Computed values

Q: What does r2SCAN+rVV10 give for the reaction O-SiMe3* + Si2Cl6 → O-Si(SiCl3)Cl2* + SiMe3Cl (inhibitor's displacement; following O-H* + SiMe3(NMe2) → O-SiMe3* + HNMe2; the grafted Si is bonded to one O of the surface; SiCl3 = trichlorosilyl) on α-cristobalite SiO2(101) with 4.9 single silanols per nm² (1.63 nm² cell)?
A: The ZPE(TS) − ZPE(adsorbed state) is 0.03 eV, the ZPE correction to the apparent activation barrier, measured from the separated reactants is 0.03 eV, the change in the pre-reaction adsorption energy on including ZPE is 0.00 eV and the change in zero-point energy from the separated reactants to the separated products is -0.01 eV.

Task: estimate the PBE0-D3(BJ) result for the gas-phase reaction Si(CH3)3(OCH(CH2N(CH3)2)(CH3)) → CH3N(CH3)CH2CHCH2 + Si(CH3)3(OH) (remark: the same calculation in ωB97M-V missed its lab check on main-group barriers).
Answer: activation enthalpy at 298 K (one step) 254.7 kJ/mol and activation entropy of an individual reaction step at 298 K and 1 bar 10 J/(mol K)

Task: estimate the r2SCAN + Kubo-Greenwood on PBEsol geometries result for randomly distributed substitutional B on Si sites in MoSi<sub>2</sub> [I4/mmm] (5.8 defects per 100 lattice sites, i.e. 9% of the Si sublattice, static lattice, directionally averaged) (remark: not checked against measurements; over 15% unsure, as the sampled cells differ; the extrapolation to zero broadening is over 20% unsure; the host has few or slow carriers, so it may be off severalfold).
Answer: ρ<sub>res</sub> 45.0 μΩ-cm and specific residual resistivity of the defects ρ<sub>0</sub>/c 7.7 μΩ cm per % of sites

Q: What does PBEsol on r2SCAN+rVV10 geometries give for an MFM capacitor at V = 0 (film: Pca21 Hf<sub>0.5</sub>Zr<sub>0.5</sub>O<sub>2</sub> (001), both electrodes: TiN (111) with Ti termination) (8 cation planes thick, ordered alloy, rock-salt TiN strained to fit the film, abrupt single-domain model, polarization counted from cubic fluorite, with 1/2 N added for each outermost cation at its top interface) (remark: not checked against measurements; a band edge is near the Fermi level in r2SCAN+rVV10, so carriers may spill into the film)?
A: The Δ[(φ<sub>n</sub>,top + φ<sub>n</sub>,bottom)/2] between polarization states (up − down) is -0.20 eV.